Simulation summary

When Bi2AgKS4 in Cmc21 is calculated with r2SCAN+D3, the theoretical density is 5.58 g/cm^3 and the E_compound − E_competing phases is 23 meV atom⁻¹.